AgCuAl2 [I-4m2] was studied in DFT-HSE06, where its formation energy per atom equals 0.0 eV atom⁻¹.

NbAu2 [P6/mmm, #191] (at 4 GPa) was studied in DFT-r2SCAN, where its electronic density of states near the Fermi level (within about 0.2 eV) equals 0.282 states/eV per atom and its average Fermi velocity equals 6.734 10⁵ m/s.

Within DFT-r2SCAN, WMoSi4 [P4/nmm, #129] is found to have an electronic density of states near the Fermi level (within about 0.4 eV) of 0.086 states/eV per atom.

Within PET-OMAD-S (machine-learned potential), FeB [P-6m2, #187] (+0.75% biaxial strain in the (11-20) plane) is found to have a frequency of the lowest Γ-point optical mode (negative values denote imaginary frequencies) of 539.9 cm⁻¹.

Within DFT-PBEsol, NaNbN2 [R-3m, #166] is found to have a volume per atom of 12 Å³ per atom.

In3Al2PSb4 [R3m, #160] (+2% biaxial strain in the (0001) plane) was studied in GAM, where its frequency of the lowest Γ-point optical mode (negative values denote imaginary frequencies) equals 28.46 cm⁻¹.

CaTi2Ir2 [I4/mmm] (at 2.5 GPa) was studied in DFT-PBEsol, where its volume per atom equals 19 Å³ per atom.

In3GaP3Sb [R3m, #160] (-3% uniaxial strain along [1-100]) was studied in DFT-PBEsol, where its frequency of the lowest Γ-point optical mode (negative values denote imaginary frequencies) equals 36.16 cm⁻¹.

Within DFT-HSE06, Sr3CaN2F2 [R-3m] is found to have a m_e* of 0.38 m₀.

Within r2SCAN+rVV10, Na2NiZnO4 [P2/m] (-1.2% uniaxial strain along [100]) is found to have an electronic density of states near the Fermi level (within about 0.2 eV) of 0.280 states/eV per atom, an E_strained − E_unstrained of 0.990 meV per atom and a uniaxial normal stress (compression negative) of -2.562 GPa.

Within PBEsol+DMFT, L12 CrPd3 (-1.5% uniaxial strain along [001]) is found to have a largest screened d-shell local moment in the paramagnetic phase of 4.276 μ_B and a max. d-shell μ_inst of 4.373 μ_B.

B5N2P2As [Cm, #8] was studied in HISS (remark: doubtful), where its hole effective mass (harmonic mean over directions) equals 0.323 m₀.